Simulation summary

- AlN(10-10) with 1 ML NH2 atop surface Al and 1 ML H atop surface N (one per site), band of the Al-N stretch of NH2 bonded to Al and Hf (2 modes per cell) at the reacting site after the step N-H* + N-Hf(NH2)3* → (N)2Hf(NH2)2* + NH3 (earlier: HfCl4 binds at N-H and loses Cl as HCl, then NH3 replaces the grafted group's Cl with NH2, releasing HCl (three times)), simulation cell of 0.9 nm²: r2SCAN+rVV10 (remark: the product may have lower forms) harmonic wavenumber (intensity-weighted mean) 630 cm-1
- amorphous GaZnO_x (Ga/Zn = 1/2), O atom (bonded to 1 Ga and 3 Zn; 3.06 Å from the defect) at an O vacancy with one H 2.4 Å away (charge -1; as H on metal; the missing O was bonded to 1 Ga and 3 Zn; the metals nearest to the vacant site are Zn at 1.6 Å, Ga at 1.8 Å, Zn at 2.0 Å, Zn at 2.5 Å and Zn at 3.5 Å): DFT (r2SCAN) (remark: not checked against measurements; a learned potential made the glass; metals trap two of the electrons, and in HSE06 such forms are almost never as stable as charge +1; without the cell's charged background, about 0.2 eV higher per unit of positive charge; with the core hole its sign may differ) initial-state O 1s binding-energy shift (relative to its element's mean in the defect-free film) -0.04 eV, initial-state O 1s binding-energy shift (relative to the same atom without the defect) -0.23 eV
- tantalum heminitride [P-3m1], random substitution of tantalum by ruthenium, defect-to-lattice-site ratio 3.0:100, corresponding to 5% of the tantalum positions: DFT-PBEsol typical distance from Ru to the nearest Ru 3.56 Å, typical distance from Ru to the nearest N 2.32 Å, typical distance from Ru to the nearest Ta 2.57 Å, typical distance from N to the nearest N 3.02 Å, typical distance from N to the nearest Ta 2.15 Å, typical distance from Ta to the nearest Ta 2.94 Å
- alpha-quartz silicon(IV) oxide, S_{O}-O_{i} associate, energetically preferred configuration in each charge state: DD-r2SCAN (remark: not checked against measurements) relaxation volume (charge +1, Fermi level at the valence band top) 35.4 Å³, relaxation volume (charge +1, Fermi level at the conduction band bottom) 56.1 Å³